orthorhombic IrLuSi (Pnma), r²SCAN geometry, b < a < c setting / DFT (PBEsol) / a-axis ρ₀λ figure of merit in the constant-mean-free-path approximation: 39.3 ×10⁻¹⁶ Ω m² / b-axis ρ₀λ figure of merit in the constant-mean-free-path approximation: 22.9 ×10⁻¹⁶ Ω m² / ρ₀λ product along c (constant mean free path approximation): 30.0 ×10⁻¹⁶ Ω m² / resistivity-mean free path product ρλ in the constant-λ approximation (from the orientationally averaged conductivity): 29.3 ×10⁻¹⁶ Ω m²
NaTl-type ZnLi (Fd-3m) / TASK (remark: not checked against measurements) / product of bulk resistivity and electron mean free path, ρ₀λ, for constant mean free path: 8.52 ×10⁻¹⁶ Ω m²
monoclinic PdBa2P3 (P21/c), r2SCAN-relaxed structure, a < b < c / LAK (remark: without dispersion, so weakly bound layers or chains may lie too far apart) / resistivity-mean free path product ρλ in the constant-λ approximation (from the orientationally averaged conductivity): 46.9 ×10⁻¹⁶ Ω m²
orthorhombic Rh2CaB2 (Fddd), r2SCAN-relaxed structure, a < b < c / DFT (PBEsol) / a-axis ρ₀λ figure of merit in the constant-mean-free-path approximation: 34.0 ×10⁻¹⁶ Ω m² / b-axis ρ₀λ figure of merit in the constant-mean-free-path approximation: 32.2 ×10⁻¹⁶ Ω m² / ρ₀λ product along c (constant mean free path approximation): 61.0 ×10⁻¹⁶ Ω m² / resistivity-mean free path product ρλ in the constant-λ approximation (from the orientationally averaged conductivity): 39.0 ×10⁻¹⁶ Ω m²
MAX-phase GaV2C / hybrid DFT (HSE06) (remark: not checked against measurements; this method has a lower state, which isn't used) / a-axis ρ₀λ figure of merit in the constant-mean-free-path approximation: 9.98 ×10⁻¹⁶ Ω m² / ρ₀λ product along c (constant mean free path approximation): 20.7 ×10⁻¹⁶ Ω m² / ρλ averaged over directions at constant λ: 12.1 ×10⁻¹⁶ Ω m²
hexagonal Lu5Ge3 (P63/mcm), at the r2SCAN equilibrium geometry / DFT (PBEsol) / a-axis ρ₀λ figure of merit in the constant-mean-free-path approximation: 41.9 ×10⁻¹⁶ Ω m² / ρ₀λ product along c (constant mean free path approximation): 29.4 ×10⁻¹⁶ Ω m² / resistivity-mean free path product ρλ in the constant-λ approximation (from the orientationally averaged conductivity): 36.7 ×10⁻¹⁶ Ω m²
Heusler InCu2Lu / DFT (r2SCAN) (remark: not checked against measurements) / product of bulk resistivity and electron mean free path, ρ₀λ, for constant mean free path: 13.7 ×10⁻¹⁶ Ω m²
monoclinic InPd2Ca2 (C2/c), structure optimized with r2SCAN, axes chosen so that a > c > b / LAK / resistivity-mean free path product ρλ in the constant-λ approximation (from the orientationally averaged conductivity): 32.4 ×10⁻¹⁶ Ω m²
orthorhombic InLi2 (Cmcm), r2SCAN-optimized geometry with lattice parameters c < a < b / hybrid DFT (HSE06) / a-axis ρ₀λ figure of merit in the constant-mean-free-path approximation: 16.3 ×10⁻¹⁶ Ω m² / b-axis ρ₀λ figure of merit in the constant-mean-free-path approximation: 22.7 ×10⁻¹⁶ Ω m² / ρ₀λ product along c (constant mean free path approximation): 12.3 ×10⁻¹⁶ Ω m² / resistivity-mean free path product ρλ in the constant-λ approximation (from the orientationally averaged conductivity): 16.1 ×10⁻¹⁶ Ω m²
tetragonal ordered PtCd0.5Zn0.5 (P4/mmm) / DFT (r2SCAN) (remark: not checked against measurements) / a-axis ρ₀λ figure of merit in the constant-mean-free-path approximation: 12.9 ×10⁻¹⁶ Ω m² / ρ₀λ product along c (constant mean free path approximation): 9.69 ×10⁻¹⁶ Ω m² / ρλ averaged over directions at constant λ: 11.6 ×10⁻¹⁶ Ω m²
D019 MgCd3 (P63/mmc), r2SCAN structure / DFT (r2SCAN) / a-axis ρ₀λ figure of merit in the constant-mean-free-path approximation: 13.0 ×10⁻¹⁶ Ω m² / ρ₀λ product along c (constant mean free path approximation): 12.3 ×10⁻¹⁶ Ω m² / resistivity-mean free path product ρλ in the constant-λ approximation (from the orientationally averaged conductivity): 12.8 ×10⁻¹⁶ Ω m²
hexagonal Tl3Lu5 (P63/mcm), at the r2SCAN equilibrium geometry / LAK / a-axis ρ₀λ figure of merit in the constant-mean-free-path approximation: 28.5 ×10⁻¹⁶ Ω m² / ρ₀λ product along c (constant mean free path approximation): 29.9 ×10⁻¹⁶ Ω m² / resistivity-mean free path product ρλ in the constant-λ approximation (from the orientationally averaged conductivity): 28.9 ×10⁻¹⁶ Ω m²